Calculated properties

According to r2SCAN+rVV10, Nb(110) + 9.8 O/nm² (adsorbed on the bare surface) (simulation cell with a 0.92 nm² cross-section parallel to the surface) (remark: from a provisional projection) has an initial-state average ICOHP of the back bonds to Nb left unbroken, for surface Nb that gains 2 added O neighbors of -2.13 eV and a mean ICOHP per intact Nb–Nb back bond in the modified surface, surface Nb carrying 2 added O of -1.68 eV.